DFT results

Task: estimate the DFT (r2SCAN) result for an O atom (bonded to 2 In and 2 Ga at 1.95 to 2.25 Å) in amorphous indium gallium oxide with an atomic In:Ga ratio of 1:5 (defect-free, melt-quenched sample 4) (remark: such values missed their lab check; a learned potential made the glass).
Answer: quadrupole coupling C_Q of ¹⁷O 2.58 MHz and field-gradient asymmetry η 0.44

Q: What does DFT (r2SCAN) give for an O atom (bonded to 4 Zn; 2.84 Å from the defect) at an O vacancy (charge +2; the missing O was bonded to 2 Ga and 2 Zn; nearest metals Zn at 2.1 Å, Ga at 2.5 Å, Ga at 2.6 Å, Ga at 2.6 Å and Zn at 2.7 Å) in amorphous gallium zinc oxide with an atomic Ga:Zn ratio of 1:2 (remark: such values missed their lab check; a learned potential made the glass)?
A: The quadrupole coupling C_Q of ¹⁷O is 2.57 MHz and the field-gradient asymmetry η is 0.73.

Q: What does DFT (r2SCAN) give for an O atom (bonded to 2 In and 2 Zn at 1.98 to 2.18 Å) in amorphous indium zinc oxide with an atomic In:Zn ratio of 1:5 (defect-free, melt-quenched sample 4) (remark: such values missed their lab check; a learned potential made the glass)?
A: The quadrupole coupling C_Q of ¹⁷O is 2.73 MHz and the field-gradient asymmetry η is 0.35.

Task: estimate the DFT (r2SCAN) result for an O atom (bonded to 1 In, 1 Ga and 1 Zn; 3.02 Å from the defect) at interstitial H (charge -1; as H on metal; nearest metals In at 1.8 Å, In at 2.2 Å, Zn at 2.4 Å, Ga at 3.1 Å and Ga at 3.3 Å) in a-InGaZnO₄ (remark: such values missed their lab check; a learned potential made the glass; usually not the lowest form at this charge; includes a lasting rearrangement of the glass).
Answer: quadrupole coupling C_Q of ¹⁷O 5.27 MHz and field-gradient asymmetry η 0.17

Q: What does DFT (r2SCAN) give for an O atom (bonded to 2 In and 2 Zn at 2.05 to 2.15 Å) in amorphous indium zinc oxide with an atomic In:Zn ratio of 2:1 (defect-free, melt-quenched sample 4) (remark: such values missed their lab check; a learned potential made the glass)?
A: The quadrupole coupling C_Q of ¹⁷O is -1.80 MHz and the field-gradient asymmetry η is 0.73.

Q: What does HSE06 on r2SCAN geometries give for an O atom (of a hydroxyl; neighbours In at 2.26 Å (which has 6 O), In at 2.28 Å (7 O), In at 2.39 Å (6 O), In at 2.54 Å (6 O); H at 0.981 Å; 0.98 Å from the defect) at interstitial H (charge +1; as a hydroxyl; nearest metals In at 2.6 Å, In at 2.7 Å, In at 2.7 Å, Ga at 2.8 Å and In at 3.0 Å) in amorphous In-Ga-Zn oxide (In:Ga:Zn = 3:2:1) (remark: such values missed their lab check; a learned potential made the glass)?
A: The quadrupole coupling C_Q of ¹⁷O is -5.75 MHz and the field-gradient asymmetry η is 0.39.

Q: What does HSE06 on r2SCAN geometries give for an O atom (bonded to 3 Ga at 1.84 to 1.97 Å) in amorphous gallium zinc oxide with an atomic Ga:Zn ratio of 5:1 (defect-free, melt-quenched sample 3) (remark: such values missed their lab check; a learned potential made the glass)?
A: The quadrupole coupling C_Q of ¹⁷O is 5.87 MHz.

Task: estimate the DFT (r2SCAN) result for an O atom (bonded to 1 Ga and 2 Zn at 1.79 to 2.01 Å) in amorphous Ga-Zn oxide (Ga:Zn = 1:1) (defect-free, quenched sample 6) (remark: such values missed their lab check; a learned potential made the glass; the sign means little, as η is near 1).
Answer: quadrupole coupling C_Q of ¹⁷O 4.65 MHz and field-gradient asymmetry η 0.92

Task: estimate the DFT (r2SCAN) result for an O atom (bonded to 4 Ga; to 3 Ga without the defect; 3.77 Å from the defect) at interstitial H (charge -1; as H on metal; nearest metals Ga at 1.6 Å, Ga at 1.8 Å, Ga at 2.8 Å, Ga at 2.9 Å and Ga at 3.0 Å) in a-Ga₂O₃ (remark: such values missed their lab check; a learned potential made the glass; usually not the lowest form at this charge).
Answer: quadrupole coupling C_Q of ¹⁷O -1.67 MHz and field-gradient asymmetry η 0.67

Task: estimate the DFT (r2SCAN) result for an O atom (bonded to 1 In and 4 Zn; 3.00 Å from the defect) at interstitial H (charge -1; as H on metal; nearest metals Zn at 1.9 Å, In at 1.9 Å, Zn at 1.9 Å, Zn at 3.2 Å and Zn at 3.2 Å) in amorphous indium zinc oxide with an atomic In:Zn ratio of 1:2 (remark: such values missed their lab check; a learned potential made the glass; usually not the lowest form at this charge; includes a lasting rearrangement of the glass).
Answer: quadrupole coupling C_Q of ¹⁷O -1.53 MHz and field-gradient asymmetry η 0.79

Task: estimate the LAK on r2SCAN geometries result for an O atom (bonded to 2 In and 2 Zn; 3.88 Å from the defect) at interstitial H (charge -1; as a hydroxyl; nearest metals Zn at 2.4 Å, Zn at 2.4 Å, Zn at 2.7 Å, Zn at 2.8 Å and Zn at 2.9 Å) in amorphous In-Zn oxide (In:Zn = 1:3) (remark: such values missed their lab check; a learned potential made the glass; it may ionize in a larger cell; metals trap two of the electrons, and in HSE06 such forms are almost never as stable as charge +1; includes a lasting rearrangement of the glass).
Answer: quadrupole coupling C_Q of ¹⁷O 0.96 MHz

Task: estimate the LAK on r2SCAN geometries result for an O atom (bonded to 3 In and 1 Ga; 3.80 Å from the defect) at interstitial H (charge -1; as H on metal; nearest metals In at 1.8 Å, Ga at 1.9 Å, In at 2.5 Å, Zn at 2.6 Å and In at 3.2 Å) in amorphous mixed oxide of indium, gallium and zinc in the atomic proportions 2:3:1 (remark: such values missed their lab check; a learned potential made the glass; usually not the lowest form at this charge).
Answer: quadrupole coupling C_Q of ¹⁷O 2.50 MHz

Task: estimate the HSE06 on r2SCAN geometries result for an O atom (neighbours Ga at 1.87 Å (which has 4 O), Ga at 1.94 Å (4 O), Zn at 2.06 Å (3 O), Zn at 2.07 Å (5 O); 3.0 Å from the defect) at an O vacancy (charge 0; the missing O was bonded to 2 Ga and 1 Zn; nearest metals Zn at 1.3 Å, Ga at 1.6 Å, Ga at 2.8 Å, Ga at 3.2 Å and Ga at 3.5 Å) in amorphous gallium zinc oxide with an atomic Ga:Zn ratio of 2:1 (remark: such values missed their lab check; a learned potential made the glass; includes a lasting rearrangement of the glass).
Answer: quadrupole coupling C_Q of ¹⁷O -3.12 MHz and field-gradient asymmetry η 0.35

Task: estimate the LAK on r2SCAN geometries result for an O atom (bonded to 1 In, 2 Ga and 1 Zn; 3.21 Å from the defect) at interstitial H (charge -1; as a hydroxyl; nearest metals Zn at 2.4 Å, Ga at 2.5 Å, In at 2.6 Å, Zn at 2.7 Å and Zn at 2.7 Å) in amorphous In-Ga-Zn oxide (In:Ga:Zn = 1:4:1) (remark: such values missed their lab check; a learned potential made the glass; it may ionize in a larger cell; metals trap two of the electrons, and in HSE06 such forms are almost never as stable as charge +1).
Answer: quadrupole coupling C_Q of ¹⁷O 3.74 MHz

Task: estimate the DFT (r2SCAN) result for an O atom (bonded to 2 In, 1 Ga and 1 Zn; 2.88 Å from the defect) at interstitial H (charge -1; as a hydroxyl; nearest metals Zn at 2.5 Å, Ga at 2.7 Å, In at 2.7 Å, Zn at 2.7 Å and In at 2.9 Å) in amorphous mixed oxide of indium, gallium and zinc in the atomic proportions 3:1:1 (remark: such values missed their lab check; a learned potential made the glass; it may ionize in a larger cell; metals trap two of the electrons, and in HSE06 such forms are almost never as stable as charge +1).
Answer: quadrupole coupling C_Q of ¹⁷O -2.52 MHz and field-gradient asymmetry η 0.30

Task: estimate the DFT (r2SCAN) result for an O atom (bonded to 1 In and 2 Zn at 1.92 to 2.02 Å) in amorphous mixed oxide of indium, gallium and zinc in the atomic proportions 1:3:6 (defect-free, melt-quenched sample 7) (remark: such values missed their lab check; a learned potential made the glass).
Answer: quadrupole coupling C_Q of ¹⁷O 5.52 MHz and field-gradient asymmetry η 0.36

Q: What does DFT (r2SCAN) give for an O atom (bonded to 3 In and 1 Zn at 1.94 to 2.44 Å) in amorphous In-Ga-Zn oxide (In:Ga:Zn = 2:1:3) (defect-free, quenched sample 7) (remark: such values missed their lab check; a learned potential made the glass)?
A: The quadrupole coupling C_Q of ¹⁷O is 4.22 MHz and the field-gradient asymmetry η is 0.41.

Task: estimate the HSE06 on r2SCAN geometries result for an O atom (bonded to 2 In and 1 Ga; 3.75 Å from the defect) at interstitial H (charge +1; as a hydroxyl; nearest metals In at 2.4 Å, In at 2.4 Å, In at 2.7 Å, Ga at 2.7 Å and Ga at 2.9 Å) in amorphous In-Ga oxide (In:Ga = 2:1) (remark: such values missed their lab check; a learned potential made the glass).
Answer: quadrupole coupling C_Q of ¹⁷O 4.03 MHz

Task: estimate the DFT (r2SCAN) result for an O atom (bonded to 1 In and 3 Ga; 3.07 Å from the defect) at an O vacancy (charge 0; the missing O was bonded to 3 Ga; nearest metals Ga at 1.5 Å, Ga at 1.5 Å, Ga at 2.4 Å, Ga at 3.0 Å and Ga at 3.0 Å) in amorphous indium gallium oxide with an atomic In:Ga ratio of 1:2 (remark: such values missed their lab check; a learned potential made the glass).
Answer: quadrupole coupling C_Q of ¹⁷O 3.09 MHz and field-gradient asymmetry η 0.50

Task: estimate the HSE06 on r2SCAN geometries result for an O atom (bonded to 1 In and 3 Zn; 3.67 Å from the defect) at interstitial H (charge -1; as H on metal; nearest metals In at 1.9 Å, In at 2.0 Å, In at 2.9 Å, Zn at 3.1 Å and Zn at 3.4 Å) in amorphous indium zinc oxide with an atomic In:Zn ratio of 5:1 (remark: such values missed their lab check; a learned potential made the glass; usually not the lowest form at this charge).
Answer: quadrupole coupling C_Q of ¹⁷O 2.01 MHz

Task: estimate the LAK on r2SCAN geometries result for an O atom (bonded to 4 In; 2.70 Å from the defect) at interstitial H (charge +1; as a hydroxyl; nearest metals In at 2.6 Å, In at 2.6 Å, In at 2.6 Å, In at 2.7 Å and In at 2.8 Å) in amorphous In2O3 (remark: such values missed their lab check; a learned potential made the glass).
Answer: quadrupole coupling C_Q of ¹⁷O -3.33 MHz

Q: What does DFT (r2SCAN) give for an O atom (bonded to 1 In, 1 Ga and 2 Zn; 2.87 Å from the defect) at an O vacancy (charge 0; the missing O was bonded to 2 In and 2 Ga; nearest metals In at 1.9 Å, Ga at 2.1 Å, Ga at 2.2 Å, In at 2.4 Å and Zn at 2.9 Å) in amorphous mixed oxide of indium, gallium and zinc in the atomic proportions 2:1:2 (remark: such values missed their lab check; a learned potential made the glass; it may ionize in a larger cell; the sign means little, as η is near 1)?
A: The quadrupole coupling C_Q of ¹⁷O is -3.57 MHz and the field-gradient asymmetry η is 0.97.

Task: estimate the LAK on r2SCAN geometries result for an O atom (bonded to 2 In and 2 Ga; 3.39 Å from the defect) at an O vacancy (charge +2; the missing O was bonded to 3 In and 1 Ga; nearest metals In at 2.4 Å, In at 2.5 Å, Ga at 2.7 Å, In at 2.7 Å and Ga at 3.2 Å) in amorphous indium gallium oxide with an atomic In:Ga ratio of 1:1 (remark: such values missed their lab check; a learned potential made the glass; the structure isn't a minimum in HSE06; the sign means little, as η is near 1).
Answer: quadrupole coupling C_Q of ¹⁷O -2.79 MHz

Task: estimate the LAK on r2SCAN geometries result for an O atom (bonded to 1 Ga and 2 Zn; 3.06 Å from the defect) at an O vacancy (charge +2; the missing O was bonded to 1 Ga and 3 Zn; nearest metals Zn at 2.0 Å, Zn at 2.4 Å, Zn at 2.6 Å, Ga at 2.6 Å and Zn at 3.0 Å) in amorphous Ga-Zn oxide (Ga:Zn = 1:5) (remark: such values missed their lab check; a learned potential made the glass).
Answer: quadrupole coupling C_Q of ¹⁷O 2.67 MHz